Computed values

* tetragonal As2 Co1 La1 Ru1 in I$\bar{4}$m2, at the lattice parameters of SrRuCoAs$_2$: r²SCAN room-temperature resistivity 39.6 micro-ohm cm
* orthorhombic Al4 Pd2 Zn1 in Cmmm: PBEsol room-temperature resistivity 11.9 micro-ohm cm
* orthorhombic N2 Nb1 Zr1 in Pmma: r²SCAN room-temperature resistivity 33.6 micro-ohm cm
* hexagonal B4 Ti1 Zr1 in P6/mmm: r²SCAN room-temperature resistivity 5.9 micro-ohm cm
* hexagonal P4 Re1 Ta1 W2 in P$\bar{6}$m2: r²SCAN room-temperature resistivity 33.4 micro-ohm cm
* LaAl2Si2 in P-3m1: PBEsol room-temperature resistivity 18.8 micro-ohm cm
* rhombohedral Al2 Se1 Y2 in R$\bar{3}$m: r²SCAN room-temperature resistivity 46.0 micro-ohm cm
* Ti2NP in R3m: r²SCAN (remark: doubtful) room-temperature resistivity 23.2 micro-ohm cm
* trigonal C3 Nb1 Ta2 V3 in P3m1: PBEsol room-temperature resistivity 31.0 micro-ohm cm
* tetragonal Ru1 Ta2 W2 in I4/mmm: PBEsol room-temperature resistivity 35.7 micro-ohm cm
* tetragonal Cu3 In2 Pd1 Zr2 in P$\bar{4}$m2: PBEsol room-temperature resistivity 19.8 micro-ohm cm
* ZnScSe2 in R-3m: r²SCAN room-temperature resistivity 58.5 micro-ohm cm
* tetragonal C2 N2 Nb1 Ti3 in I4/mmm, at the lattice parameters of HfTi$_3$C$_2$N$_2$: r²SCAN room-temperature resistivity 30.8 micro-ohm cm
* Y3AsS2 in P-3m1, on the lattice of Sc3AsS2: PBEsol room-temperature resistivity 13.3 micro-ohm cm
* cubic Cu2 Ga1 Ti1 in F$\bar{4}$3m: PBEsol room-temperature resistivity 25.2 micro-ohm cm
* tetragonal Ca1 Sb1 Y1 in P4/nmm, at the lattice parameters of CaScSb: r²SCAN (remark: doubtful) room-temperature resistivity 63.6 micro-ohm cm
* Nb4AlSiN2 in P-6m2: r²SCAN room-temperature resistivity 86.0 micro-ohm cm
* tetragonal Cu2 Ni1 Pt1 in I4/mmm: r²SCAN room-temperature resistivity 6.1 micro-ohm cm
* cubic La3 O1 Y1 in Pm$\bar{3}$m: r²SCAN room-temperature resistivity 37.4 micro-ohm cm
* Ir2GaAl in P4/mmm: PBEsol room-temperature resistivity 8.7 micro-ohm cm
* cubic Pt7 Sn1 in Fm$\bar{3}$m: r²SCAN room-temperature resistivity 28.9 micro-ohm cm
* trigonal C1 Hf1 Mo1 N1 in P31m: r²SCAN room-temperature resistivity 100.0 micro-ohm cm
* hexagonal Ir1 La1 in P6$_3$/mmc: PBEsol room-temperature resistivity 17.1 micro-ohm cm
* hexagonal S1 Te1 Y2 in P6$_3$/mmc: r²SCAN room-temperature resistivity 36.1 micro-ohm cm